Compound, Space group, Functional, DMC cohesive energy [eV/atom]
strontium tellurate (SrTeO4), I41/a, diffusion Monte Carlo on cohesion (with LDA's fixed nodes), 4.31
SbAsTe3, C2/m, diffusion Monte Carlo on cohesion (with LDA's fixed nodes), 2.58
BaSe2S, P21, diffusion Monte Carlo on cohesion (with LDA's fixed nodes), 3.74
NaAlS2, I-42d, diffusion Monte Carlo on cohesion (with LDA's fixed nodes), 4.09